{"compound": "KFeBr3", "space_group": "Pnma", "method": "r²SCAN", "formation energy [eV per atom]": -1.24}
{"compound": "P4O8", "space_group": "C2/c", "method": "PBE+D3", "formation energy [eV per atom]": -1.79}
{"compound": "RhBeAl", "space_group": "Pnma", "method": "r²SCAN", "formation energy [eV per atom]": -0.62}
{"compound": "Be2As2O7", "space_group": "Cm", "method": "r2SCAN+rVV10", "formation energy [eV per atom]": -1.80}
{"compound": "Cu(HCO2)2", "space_group": "P21/c", "method": "r²SCAN", "formation energy [eV per atom]": -0.87}
{"compound": "Hg3Ga6S11", "space_group": "P1", "method": "r²SCAN", "formation energy [eV per atom]": -0.65}
{"compound": "Co2Nb4O13", "space_group": "C2/m", "system": "NSP calculation", "method": "r2SCAN+U", "formation energy [eV per atom]": -2.47}
{"compound": "NiIr5Si4", "space_group": "P3m1", "method": "r²SCAN", "formation energy [eV per atom]": -0.61}